According to HSE06, the (0001) surface plane of Pt6Ga8Ge [R-3] (10.5 Å film) has a computed E_gap of 0.00 eV.